DFT results

Calculations on the recoil ejection of Cl from the surface of initially bare Mo(100), then modified (added Cl: 20.2 per nm²) (kick along the outward normal to the Cl atom, which has 1 Cl-Mo bond to the surface and lies 2.27 Å below the highest atom, 0.79 nm² cell at 0 K, one trajectory after a recoil of 5.484 eV) with r²SCAN molecular dynamics yield a vertical rise Δz of Cl at 9.64 fs of 0.52 Å, a vertical rise Δz of Cl at 20.11 fs of 1.05 Å, a vertical rise Δz of Cl at 30.98 fs of 1.57 Å, a vertical rise Δz of Cl at 42.61 fs of 2.08 Å, a vertical rise Δz of Cl at 53.04 fs of 2.52 Å and a vertical rise Δz of Cl at 66.41 fs of 3.05 Å.